Computed values

DFT-r2SCAN run on Zr4C3O (Cmmm) finished: elastic stiffness constant C11 = 428 GPa, elastic stiffness constant C12 = 107 GPa, elastic stiffness constant C13 = 131 GPa, elastic stiffness constant C22 = 480 GPa, elastic stiffness constant C23 = 104 GPa, elastic stiffness constant C33 = 451 GPa
DFT-r2SCAN run on NbRhIr4 (Cmmm) finished: elastic stiffness constant C11 = 536 GPa, elastic stiffness constant C12 = 242 GPa, elastic stiffness constant C13 = 225 GPa, elastic stiffness constant C22 = 515 GPa, elastic stiffness constant C23 = 225 GPa, elastic stiffness constant C33 = 532 GPa